r2SCAN+rVV10 gives a sheet of MoTe2 (space group P-6m2) (4 layers) an average nearest-neighbour interatomic distance of 2.720 Å, a thickness d from the bottommost to the topmost atom of 27.15 Å and an average interlayer spacing of 7.853 Å. MACE-MPA-0 (machine-learned potential) predicts that V5RuFe4 (space group P4/mmm) has a formation energy from the elements of -0.14 eV atom⁻¹. MACE-MPA-0 (machine-learned potential) gives IrCo2Al (space group P4/mmm) (remark: doubtful: it relaxed to a cell whose proportions differ from the given one's by over 8%; without LO-TO splitting) an ω_max(Γ) of 258 cm⁻¹. r2SCAN predicts that Y2CoS (space group P21/m) has a unit-cell edge length a of 3.948 Å, a b-axis length of 3.863 Å, a c of 11.34 Å, a ρ_calc of 5.243 g/cm3, an average nearest-neighbour interatomic distance of 2.626 Å and an average distance between Co and its 2 nearest neighbours of 2.251 Å. vdW-DF-C09 gives a neutral niobium-on-aluminum antisite (site 1 of 4) in NbMoCoAl9 (space group P312) (36-atom cell) (remark: doubtful) a total spin magnetic moment of the cell of 0.350 μ_B. r2SCAN+rVV10 gives a (001)-oriented surface of Pd2In (space group Pnma) (4.1 Å film) a vacuum work function of 4.53 eV. PBEsol gives a neutral yttrium-on-cobalt antisite in NaYCo4O8 (space group F-43m) (28-atom cell) (remark: doubtful: a reported test of magnetic order or of stability may not show what is said of it) a maximum change in position of a host atom of 1.262 Å. OFR2 predicts that a neutral zinc-site vacancy (9-fold site) in BaMg6Zn4 (space group P-6m2) (33-atom cell) has a N(E) within ~0.4 eV of E_F of 0.438 states/eV per atom. PBEsol gives a neutral native germanium interstitial in LaCoIrGe2 (space group I-4m2) (25-atom cell, from the pure elements) a formation energy E_f of 2.81 eV. PBEsol gives a (100)-oriented surface of Sr4Sb2N (space group I4/mmm) (10.0 Å film) a vacuum work function of 3.54 eV. r2SCAN predicts that a neutral S vacancy (3-fold site) in CaHf4S8 (space group R-3m) (26-atom cell) has an average displacement of first-nearest-neighbor atoms away from the defect site of -0.007 Å and a maximum change in position of a host atom of 0.038 Å. HISS gives the (10-10) surface of La6AlTe2 (space group P-62m) (7.5 Å film) a N(E) within ~0.2 eV of E_F of 1.137 states/eV per atom. MS-B86bl predicts that a (100)-oriented surface of YB2C (space group Pbam) (13.4 Å film) (remark: doubtful: it includes the strain energy of another functional's geometry) has a γ_surf of 2.40 J/m^2. r2SCAN gives Au5In (space group R32) a formation energy from the elements of -0.09 eV atom⁻¹. HSEsol predicts that the (010) surface of Ge2Si5C (space group Cm) (5.5 Å film) (remark: doubtful: the cells may differ in a second way, such as a distortion that only some of them made, so their differences needn't come from the stated change) has a calculated band gap of 0.47 eV. r2SCAN predicts that Ca2LaYAl4Si4 (space group C2/m) has an atomic volume of 22.0 A^3/atom.